| crystal | symmetry | method | result |
|---|---|---|---|
| ZrTi2NiPd3As4 | Pm, no. 6 | r²SCAN | size of the Ni NMR quadrupolar coupling C_Q 2.67 MHz; frequency of the uppermost Ni NQR line 1.43 MHz |
| C12H12CdCl2N2O2 | P-1, no. 2 | r²SCAN+rVV10 | size of the Cl NMR quadrupolar coupling C_Q 15.6 MHz; frequency of the uppermost Cl NQR line 8.11 MHz |
| Rh5Al2As | Pbam, no. 55 | r²SCAN | size of the As NMR quadrupolar coupling C_Q 70.0 MHz; frequency of the uppermost As NQR line 35.1 MHz |
| Cs2KPb2Cl7 | I4/mmm, no. 139 | r²SCAN+rVV10 | size of the K NMR quadrupolar coupling C_Q 0.377 MHz; frequency of the uppermost K NQR line 0.188 MHz; electric field gradient V_zz at Pb -4.53 ×10²¹ V/m²; asymmetry parameter of the electric field gradient at Pb 0.00 |
| Ra2FePuO6 | Fm-3m, no. 225 | r²SCAN+U | size of the O NMR quadrupolar coupling C_Q 3.44 MHz; frequency of the uppermost O NQR line 1.03 MHz |
| BaAl2(P2O7)2 | P-1, no. 2 | r²SCAN | size of the Al NMR quadrupolar coupling C_Q 1.29 MHz; frequency of the uppermost Al NQR line 0.384 MHz |
| La2Pd4InSn | P-3m1, no. 164 | r²SCAN | size of the In NMR quadrupolar coupling C_Q 358 MHz; frequency of the uppermost In NQR line 59.7 MHz; electric field gradient V_zz at Sn 7.30 ×10²¹ V/m²; asymmetry parameter of the electric field gradient at Sn 0.00 |
| Sr2La4As3N2 | I4/mmm, no. 139 | r²SCAN+rVV10 | size of the La NMR quadrupolar coupling C_Q 135 MHz; frequency of the uppermost La NQR line 28.7 MHz; electric field gradient V_zz at N 2.16 ×10²¹ V/m²; asymmetry parameter of the electric field gradient at N 0.00; size of the N NMR quadrupolar coupling C_Q 1.07 MHz; frequency of the uppermost N NQR line 0.802 MHz |